Computed values

* breakdown of Ru(CH2CHCH2)(CH2CCH2) already adsorbed on ruthenium (0001) into Ru(CH2CHCH2)* and CH2CCH2*: rev-vdW-DF2 (remark: this method missed its lab check) activation barrier relative to the adsorbed reactant 0.44 eV